* B4La5N9 (No. 57), holes in the valence band: r²SCAN with spin–orbit coupling thermopower S with 1e+18 carriers/cm³ at 600 K 685 μV K⁻¹, thermopower S with 1e+19 carriers/cm³ at 600 K 486 μV K⁻¹, thermopower S with 1e+20 carriers/cm³ at 600 K 290 μV K⁻¹, thermopower S with 1e+21 carriers/cm³ at 600 K 102 μV K⁻¹
* FK (No. 225), holes in the valence band: r²SCAN with spin–orbit coupling (remark: The holes are so heavy that they may hop rather than move in bands, which the calculation assumes) thermopower S with 1e+18 carriers/cm³ at 600 K 972 μV K⁻¹, thermopower S with 1e+19 carriers/cm³ at 600 K 774 μV K⁻¹, thermopower S with 1e+20 carriers/cm³ at 600 K 576 μV K⁻¹, thermopower S with 1e+21 carriers/cm³ at 600 K 378 μV K⁻¹
* pseudowollastonite-type O3SiSr, holes in the valence band: HSE06 with spin–orbit coupling (remark: The holes are so heavy that they may hop rather than move in bands, which the calculation assumes) thermopower S with 1e+18 carriers/cm³ at 600 K 812 μV K⁻¹, thermopower S with 1e+19 carriers/cm³ at 600 K 614 μV K⁻¹, thermopower S with 1e+20 carriers/cm³ at 600 K 416 μV K⁻¹, thermopower S with 1e+21 carriers/cm³ at 600 K 217 μV K⁻¹
* orthorhombic BH4Li, holes in the valence band: HSE06 with spin–orbit coupling thermopower S with 1e+18 carriers/cm³ at 600 K 816 μV K⁻¹, thermopower S with 1e+19 carriers/cm³ at 600 K 618 μV K⁻¹, thermopower S with 1e+20 carriers/cm³ at 600 K 422 μV K⁻¹, thermopower S with 1e+21 carriers/cm³ at 600 K 239 μV K⁻¹
* ordered W0.5Mo0.5S2 (No. 35), holes in the valence band: r²SCAN with spin–orbit coupling (remark: The undoped crystal's own electrons and holes change the coefficient by 10 μV/K or more up to 10¹⁸ per cm³ at 900 K, and the second set's often at heavier doping and lower temperature too. Those values hang on the gap, and on giving electrons and holes the same relaxation time. r2SCAN usually makes a gap too narrow. HSE06 gives these bands a gap of 1.49 eV) thermopower S with 1e+18 carriers/cm³ at 600 K 550 μV K⁻¹, thermopower S with 1e+19 carriers/cm³ at 600 K 353 μV K⁻¹, thermopower S with 1e+20 carriers/cm³ at 600 K 168 μV K⁻¹, thermopower S with 1e+21 carriers/cm³ at 600 K 56 μV K⁻¹
* ordered HgTe0.25Se0.25S0.5 (No. 121), holes in the valence band: r²SCAN with spin–orbit coupling (remark: The undoped crystal's own electrons and holes change the coefficient by 10 μV/K or more up to 10¹⁹ per cm³ at 300 K, up to 10²⁰ at 600 K and up to 10²⁰ at 900 K, and the second set's often at heavier doping and lower temperature too. Those values, of which some even have their sign reversed, hang on the gap, and on giving electrons and holes the same relaxation time. r2SCAN usually makes a gap too narrow) thermopower S with 1e+18 carriers/cm³ at 600 K -44 μV K⁻¹, thermopower S with 1e+19 carriers/cm³ at 600 K 8 μV K⁻¹, thermopower S with 1e+20 carriers/cm³ at 600 K 182 μV K⁻¹, thermopower S with 1e+21 carriers/cm³ at 600 K 93 μV K⁻¹
* CSi7 (No. 215), mobile electrons: HSE06 with spin–orbit coupling thermopower S with 1e+18 carriers/cm³ at 600 K -43 μV K⁻¹, thermopower S with 1e+19 carriers/cm³ at 600 K -173 μV K⁻¹, thermopower S with 1e+20 carriers/cm³ at 600 K -80 μV K⁻¹
* Sc3GaO6 (Cmc21), electrons: r²SCAN with spin–orbit coupling thermopower S with 1e+18 carriers/cm³ at 600 K -835 μV K⁻¹, thermopower S with 1e+19 carriers/cm³ at 600 K -636 μV K⁻¹, thermopower S with 1e+20 carriers/cm³ at 600 K -438 μV K⁻¹, thermopower S with 1e+21 carriers/cm³ at 600 K -239 μV K⁻¹
* AgAlP2Se6 (C2), electrons: HSE06 with spin–orbit coupling thermopower S with 1e+18 carriers/cm³ at 600 K -427 μV K⁻¹, thermopower S with 1e+19 carriers/cm³ at 600 K -238 μV K⁻¹, thermopower S with 1e+20 carriers/cm³ at 600 K -112 μV K⁻¹, thermopower S with 1e+21 carriers/cm³ at 600 K -92 μV K⁻¹
* BBaLiS3 (No. 14), holes in the valence band: HSE06 with spin–orbit coupling thermopower S with 1e+18 carriers/cm³ at 600 K 634 μV K⁻¹, thermopower S with 1e+19 carriers/cm³ at 600 K 436 μV K⁻¹, thermopower S with 1e+20 carriers/cm³ at 600 K 243 μV K⁻¹, thermopower S with 1e+21 carriers/cm³ at 600 K 81 μV K⁻¹
* Pt3Sb (I4/mmm), holes: r²SCAN with spin–orbit coupling (remark: The undoped crystal's own electrons and holes change the coefficient by 10 μV/K or more up to 10²¹ per cm³ at 300 K, up to 10²¹ at 600 K and up to 10²¹ at 900 K, and the second set's often at heavier doping and lower temperature too. Those values, of which some even have their sign reversed, hang on the overlap, and on giving electrons and holes the same relaxation time. HSE06 gives these bands no gap) thermopower S with 1e+18 carriers/cm³ at 600 K -8 μV K⁻¹, thermopower S with 1e+19 carriers/cm³ at 600 K -8 μV K⁻¹, thermopower S with 1e+20 carriers/cm³ at 600 K -8 μV K⁻¹, thermopower S with 1e+21 carriers/cm³ at 600 K 0 μV K⁻¹
* Co4CuGaS8 (No. 216), mobile electrons: HSE06 with spin–orbit coupling thermopower S with 1e+18 carriers/cm³ at 600 K -737 μV K⁻¹, thermopower S with 1e+19 carriers/cm³ at 600 K -539 μV K⁻¹, thermopower S with 1e+20 carriers/cm³ at 600 K -342 μV K⁻¹, thermopower S with 1e+21 carriers/cm³ at 600 K -157 μV K⁻¹
* Br3CdCs (No. 194), holes in the valence band: r²SCAN with spin–orbit coupling thermopower S with 1e+18 carriers/cm³ at 600 K 705 μV K⁻¹, thermopower S with 1e+19 carriers/cm³ at 600 K 507 μV K⁻¹, thermopower S with 1e+20 carriers/cm³ at 600 K 315 μV K⁻¹, thermopower S with 1e+21 carriers/cm³ at 600 K 134 μV K⁻¹
* MoSSe (No. 164), holes in the valence band: r²SCAN with spin–orbit coupling (remark: The undoped crystal's own electrons and holes change the coefficient by 10 μV/K or more up to 10¹⁹ per cm³ at 900 K, and the second set's often at heavier doping and lower temperature too. Those values hang on the gap, and on giving electrons and holes the same relaxation time. r2SCAN usually makes a gap too narrow. HSE06 gives these bands a gap of 1.29 eV) thermopower S with 1e+18 carriers/cm³ at 600 K 577 μV K⁻¹, thermopower S with 1e+19 carriers/cm³ at 600 K 383 μV K⁻¹, thermopower S with 1e+20 carriers/cm³ at 600 K 191 μV K⁻¹, thermopower S with 1e+21 carriers/cm³ at 600 K 37 μV K⁻¹
* ordered BaZr0.5Ti0.5O3 (No. 225), mobile electrons: r²SCAN with spin–orbit coupling thermopower S with 1e+18 carriers/cm³ at 600 K -720 μV K⁻¹, thermopower S with 1e+19 carriers/cm³ at 600 K -522 μV K⁻¹, thermopower S with 1e+20 carriers/cm³ at 600 K -326 μV K⁻¹, thermopower S with 1e+21 carriers/cm³ at 600 K -144 μV K⁻¹
* Sr3InRhO6 (R-3c), electrons: r²SCAN with spin–orbit coupling thermopower S with 1e+18 carriers/cm³ at 600 K -480 μV K⁻¹, thermopower S with 1e+19 carriers/cm³ at 600 K -285 μV K⁻¹, thermopower S with 1e+20 carriers/cm³ at 600 K -114 μV K⁻¹, thermopower S with 1e+21 carriers/cm³ at 600 K -21 μV K⁻¹
* B3KO6Zn (No. 2), mobile electrons: r²SCAN with spin–orbit coupling thermopower S with 1e+18 carriers/cm³ at 600 K -516 μV K⁻¹, thermopower S with 1e+19 carriers/cm³ at 600 K -320 μV K⁻¹, thermopower S with 1e+20 carriers/cm³ at 600 K -141 μV K⁻¹
* Pt3Rb2S4 (No. 69), mobile electrons: r²SCAN with spin–orbit coupling thermopower S with 1e+18 carriers/cm³ at 600 K -703 μV K⁻¹, thermopower S with 1e+19 carriers/cm³ at 600 K -505 μV K⁻¹, thermopower S with 1e+20 carriers/cm³ at 600 K -310 μV K⁻¹, thermopower S with 1e+21 carriers/cm³ at 600 K -127 μV K⁻¹
* AlB6O18Sr6Y (No. 148), holes in the valence band: r²SCAN with spin–orbit coupling (remark: The holes are so heavy that they may hop rather than move in bands, which the calculation assumes) thermopower S with 1e+18 carriers/cm³ at 600 K 842 μV K⁻¹, thermopower S with 1e+19 carriers/cm³ at 600 K 643 μV K⁻¹, thermopower S with 1e+20 carriers/cm³ at 600 K 445 μV K⁻¹, thermopower S with 1e+21 carriers/cm³ at 600 K 246 μV K⁻¹
* K2AuP (Cmcm), electrons: HSE06 with spin–orbit coupling thermopower S with 1e+18 carriers/cm³ at 600 K -475 μV K⁻¹, thermopower S with 1e+19 carriers/cm³ at 600 K -281 μV K⁻¹, thermopower S with 1e+20 carriers/cm³ at 600 K -118 μV K⁻¹
* LaO6PtSb (No. 149), mobile electrons: HSE06 with spin–orbit coupling thermopower S with 1e+18 carriers/cm³ at 600 K -762 μV K⁻¹, thermopower S with 1e+19 carriers/cm³ at 600 K -564 μV K⁻¹, thermopower S with 1e+20 carriers/cm³ at 600 K -368 μV K⁻¹, thermopower S with 1e+21 carriers/cm³ at 600 K -184 μV K⁻¹
* paradamite (AsHO5Zn2), holes in the valence band: r²SCAN with spin–orbit coupling thermopower S with 1e+18 carriers/cm³ at 600 K 785 μV K⁻¹, thermopower S with 1e+19 carriers/cm³ at 600 K 586 μV K⁻¹, thermopower S with 1e+20 carriers/cm³ at 600 K 388 μV K⁻¹, thermopower S with 1e+21 carriers/cm³ at 600 K 190 μV K⁻¹
* gray As, holes in the valence band: HSE06 with spin–orbit coupling thermopower S with 1e+18 carriers/cm³ at 600 K 15 μV K⁻¹, thermopower S with 1e+19 carriers/cm³ at 600 K 15 μV K⁻¹, thermopower S with 1e+20 carriers/cm³ at 600 K 15 μV K⁻¹, thermopower S with 1e+21 carriers/cm³ at 600 K 18 μV K⁻¹
* ordered Sr0.75Ca0.25O (No. 221), mobile electrons: HSE06 with spin–orbit coupling thermopower S with 1e+18 carriers/cm³ at 600 K -610 μV K⁻¹, thermopower S with 1e+19 carriers/cm³ at 600 K -412 μV K⁻¹, thermopower S with 1e+20 carriers/cm³ at 600 K -220 μV K⁻¹, thermopower S with 1e+21 carriers/cm³ at 600 K -71 μV K⁻¹